Task: estimate the optB88-vdW//PBE0-D3(BJ) result for the gas-phase reaction SiH3N(C(CH3)(NCH(CH3)2))(CH(CH3)2) → HiPr-amd + SiH2 (HiPr-amd: N,N'-diisopropylacetamidine) (remark: the same calculation in ωB97M-V missed its lab check on main-group barriers; the saddle lies below the separated products).
Answer: activation enthalpy at 298 K (one step) 122.9 kJ/mol

Task: estimate the PW6B95-D3(BJ)//ωB97X-D3(BJ) result for the vapor-phase ligand metathesis of Rh(CH2CHCH2)3 with Si2H6 giving RhH(CH2CHCH2)2 and CH2CHCH2SiH2SiH3 (remark: not checked against measurements; part of the path wasn't followed, so the barrier may be higher).
Answer: activation enthalpy at 298 K (from separated reactants, singlet path) 95.0 kJ/mol

Q: What does r2SCAN-D4//ωB97X-D3(BJ) give for the gas-phase silylation Ni(CH2CHCH2)Cp + Si2H6 → Ni(SiH3)Cp + SiH3CH2CHCH2 (remark: not checked against measurements; the saddle lies below the separated products)?
A: The activation enthalpy at 298 K (from separated reactants, singlet path) is 52.3 kJ/mol.

Task: estimate the ωB97M(2)//PBE0-D3(BJ) result for the gas-phase reaction InH2(NHMe) → InH3 + HN=CH2 (remark: not checked against measurements).
Answer: activation enthalpy at 298 K (one step) 145.2 kJ/mol

Task: estimate the ωB97M-V//PBE0-D3(BJ) result for the gas-phase reaction Mo(NEt2)5 → MoH(NEt2)4 + EtN=CHMe (remark: not checked against measurements).
Answer: activation enthalpy at 298 K (one step) 157.1 kJ/mol, Gibbs energy of activation at 298 K and 1 bar (one step) 155 kJ/mol, Gibbs energy of activation at 500 K and 1 bar (one step) 155 kJ/mol and Gibbs energy of activation at 700 K and 1 bar (one step) 155 kJ/mol

Q: What does r2SCAN-D4//ωB97X-D3(BJ) give for the gas-phase reaction Rh(Me-amd)(CO)2 + SiH4 → RhH(Me-amd)(SiH3)(CO)2 (Me-amd: N,N'-dimethylacetamidinate) (remark: the same calculation in ωB97M-V missed its lab check on activation energies)?
A: The activation enthalpy at 298 K (from separated reactants, singlet path) is 37.4 kJ/mol.

Q: What does r2SCAN-D4//ωB97M-V give for the gas-phase reaction La(NMe2)3 + H2O → La(NMe2)2(OH) + HNMe2 (remark: not checked against measurements; the saddle lies below the separated products; the reactants first form a complex; a lower saddle may have been missed; the barrier from the reactants' complex may be much higher)?
A: The activation enthalpy at 298 K (one step, from separated reactants) is -79.4 kJ/mol.

Task: estimate the CCSD(T)//ωB97X-D3(BJ) result for the reaction BCl3(g) + SiH4(g) → BCl2SiH3(g) + HCl(g) (remark: not checked against measurements).
Answer: activation enthalpy at 298 K (from separated reactants, singlet path) 188.7 kJ/mol

Q: What does r2SCAN-D4//PBE0-D3(BJ) give for the gas-phase reaction PH2(NEtMe) → PH2(NHMe) + C2H4 (remark: not checked against measurements)?
A: The activation enthalpy at 298 K (one step) is 269.8 kJ/mol.

Task: estimate the ωB97M(2)//PBE0-D3(BJ) result for the gas-phase reaction P(NEtMe)3 → PH(NEtMe)2 + MeN=CHMe (remark: not checked against measurements).
Answer: activation enthalpy at 298 K (one step) 274.3 kJ/mol

Task: estimate the ωB97M(2)//PBE0-D3(BJ) result for the gas-phase reaction BiH2(NHMe) → BiH3 + HN=CH2 (remark: not checked against measurements).
Answer: activation enthalpy at 298 K (one step) 289.9 kJ/mol

Q: What does ωB97M-V//PBE0-D3(BJ) give for the gas-phase reaction TiCl3(O2CH) → TiHCl3 + CO2 (remark: not checked against measurements)?
A: The activation enthalpy at 298 K (one step) is 149.4 kJ/mol, the Gibbs energy of activation at 298 K and 1 bar (one step) is 150 kJ/mol, the Gibbs energy of activation at 500 K and 1 bar (one step) is 150 kJ/mol and the Gibbs energy of activation at 700 K and 1 bar (one step) is 150 kJ/mol.

Task: estimate the ωB97M-V//PBE0-D3(BJ) result for the gas-phase reaction Ta(OMe)5 + HF → TaF(OMe)4 + MeOH (remark: not checked against measurements; the reactants first form a complex; a lower saddle may have been missed; the barrier from the reactants' complex may be much higher).
Answer: activation enthalpy at 298 K (one step, from separated reactants) -35.3 kJ/mol, Gibbs energy of activation at 298 K and 1 bar (one step, from separated reactants) 9 kJ/mol, Gibbs energy of activation at 500 K and 1 bar (one step, from separated reactants) 41 kJ/mol and Gibbs energy of activation at 700 K and 1 bar (one step, from separated reactants) 73 kJ/mol

Q: What does PBE0-D3(BJ) give for the gas-phase reaction Hf(NEtMe)4 + H2S → Hf(NEtMe)3(SH) + HNEtMe (remark: not checked against measurements; the barrier from the reactants' complex may be much higher)?
A: The activation enthalpy at 298 K (one step, from separated reactants) is -8.8 kJ/mol and the activation entropy at 298 K and 1 bar (one step, from separated reactants) is -162 J/(mol K).

Q: What does r2SCAN-D4//ωB97X-D3(BJ) give for the protolytic elimination of HCl from SiHCl3 + N2H4 to form SiHCl2NHNH2 in the gas phase (remark: the same calculation in ωB97M-V missed its lab check on activation energies)?
A: The activation enthalpy at 298 K (from separated reactants, singlet path) is 25.0 kJ/mol.

Task: estimate the r2SCAN-D4//ωB97X-D3(BJ) result for the bimolecular gas-phase addition step NH3 + OsO4 → OsO3(NH2)(OH) (remark: not checked against measurements).
Answer: activation enthalpy at 298 K (from separated reactants, singlet path) 107.1 kJ/mol

Q: What does ωB97M(2)//PBE0-D3(BJ) give for the gas-phase reaction AlMe2(OiPr) → AlHMe2 + Me2CO (remark: not checked against measurements; the saddle lies below the separated products)?
A: The activation enthalpy at 298 K (one step) is 137.6 kJ/mol.

Q: What does PW6B95-D3(BJ)//ωB97X-D3(BJ) give for the gas-phase reaction Si(CH3)3(N(CH3)2) + Si(O)(OSiH3)3 → Si(CH2)(CH3)2(N(CH3)2) + Si(OH)(OSiH3)3 (second reactant: a molecular model of a non-bridging oxygen, which is an Si-O radical; surface modeled: silica) (remark: not checked against measurements)?
A: The activation enthalpy at 298 K (from separated reactants, doublet path) is -37.7 kJ/mol.

Q: What does PBE0-D3(BJ) give for the gas-phase reaction AlBr3 + H2O → AlBr2(OH) + HBr (remark: not checked against measurements; the saddle lies below the separated products; the reactants first form a complex; the barrier from the reactants' complex may be much higher)?
A: The activation enthalpy at 298 K (one step, from separated reactants) is -10.5 kJ/mol and the activation entropy at 298 K and 1 bar (one step, from separated reactants) is -126 J/(mol K).

Task: estimate the PBE0-D3(BJ) result for the gas-phase reaction SiPh(OMe)3 + NH3 → SiPh(NH2)(OMe)2 + MeOH (remark: not checked against measurements; the barrier from the reactants' complex may be much higher).
Answer: activation enthalpy at 298 K (one step, from separated reactants) 108.5 kJ/mol and activation entropy at 298 K and 1 bar (one step, from separated reactants) -177 J/(mol K)

Q: What does r2SCAN-D4//ωB97X-D3(BJ) give for the gas-phase reaction C6H5NH2 + Si(NH2)(OSiH3)3 → NH3 + Si(OSiH3)3(NHC6H5) (second reactant: a molecular model of an amino group on oxide; surface modeled: silicon oxynitride) (remark: not checked against measurements)?
A: The activation enthalpy at 298 K (from separated reactants, singlet path) is 100.4 kJ/mol.

Task: estimate the PW6B95-D3(BJ)//ωB97X-D3(BJ) result for the protolytic elimination of HCl from WOCl4 + HI to form WOCl3I in the gas phase (remark: the same calculation in ωB97M-V missed its lab check on activation energies).
Answer: activation enthalpy at 298 K (from separated reactants, singlet path) 41.2 kJ/mol

Q: What does PBE0-D3(BJ)//ωB97X-D3(BJ) give for the gas-phase ligand exchange Zn(CH3)2 + Si2H6 → ZnH(CH3) + CH3SiH2SiH3 (remark: not checked against measurements)?
A: The activation enthalpy at 298 K (from separated reactants, singlet path) is 127.8 kJ/mol.

Task: estimate the ωB97M-V//ωB97X-D3(BJ) result for the gas-phase reaction MoH2Cp2 + Si(OH)2(OSiH3)2 → MoH(OSi(OH)(OSiH3)2)Cp2 + H2 (second reactant: a molecular model of a geminal silanol; surface modeled: silica) (remark: not checked against measurements).
Answer: activation enthalpy at 298 K (from separated reactants, singlet path) 148.4 kJ/mol

Q: What does PBE0-D3(BJ) give for the gas-phase reaction W(NtBu)2(OiPr)2 → W(NtBu)2H(OiPr) + Me2CO (remark: not checked against measurements)?
A: The activation enthalpy at 298 K (one step) is 158.6 kJ/mol and the activation entropy at 298 K and 1 bar (one step) is -1 J/(mol K).

Q: What does r2SCAN-D4//ωB97X-D3(BJ) give for the gas-phase oxidative-addition pathway from PtCl2(CO) + N2H4 to Pt(NH2)2Cl2(CO) (remark: the same calculation in ωB97M-V missed its lab check on activation energies; spin-contaminated)?
A: The activation enthalpy at 298 K (from separated reactants, singlet path) is 9.7 kJ/mol.

Task: estimate the ωB97M-V//PBE0-D3(BJ) result for the gas-phase reaction CoHBr → Co + HBr (remark: not checked against measurements).
Answer: activation enthalpy at 298 K (one step) 231.4 kJ/mol, Gibbs energy of activation at 298 K and 1 bar (one step) 231 kJ/mol, Gibbs energy of activation at 500 K and 1 bar (one step) 231 kJ/mol and Gibbs energy of activation at 700 K and 1 bar (one step) 233 kJ/mol

Q: What does ωB97M-V//ωB97X-D3(BJ) give for the reaction AlH(CH3)2(g) + Si2Cl6(g) → Al(SiCl3)(CH3)2(g) + SiHCl3(g) (remark: not checked against measurements; a far lower saddle may exist)?
A: The activation enthalpy at 298 K (from separated reactants, singlet path) is 55.5 kJ/mol.

Task: estimate the PW6B95-D3(BJ)//ωB97X-D3(BJ) result for the gas-phase reaction Ru(chd)(CO)2 + B(OH)(OSiH3)2 → RuH(OB(OSiH3)2)(chd)(CO)2 (second reactant: a molecular model of boron's hydroxyl; surface modeled: silica; chd: 1,3-cyclohexadiene) (remark: not checked against measurements).
Answer: activation enthalpy at 298 K (from separated reactants, singlet path) 84.3 kJ/mol

Task: estimate the CCSD(T)//PBE0-D3(BJ) result for the gas-phase reaction SiF3(NHiPr) → SiF3(NH2) + propene (remark: not checked against measurements).
Answer: activation enthalpy at 298 K (one step) 302.7 kJ/mol

Task: estimate the PBE0-D3(BJ)//ωB97X-D3(BJ) result for the formation of Ti(N(CH3)2)3(SiH3) and SiH3N(CH3)2 from Ti(N(CH3)2)4 and Si2H6 in the gas phase (remark: not checked against measurements; part of the path wasn't followed, so the barrier may be higher).
Answer: activation enthalpy at 298 K (from separated reactants, singlet path) 73.5 kJ/mol

Task: estimate the ωB97M(2)//PBE0-D3(BJ) result for the gas-phase reaction SiMe(NMe2)3 + H2O → Si(NMe2)3(OH) + CH4 (remark: not checked against measurements; the barrier from the reactants' complex may be much higher).
Answer: activation enthalpy at 298 K (one step, from separated reactants) 201.3 kJ/mol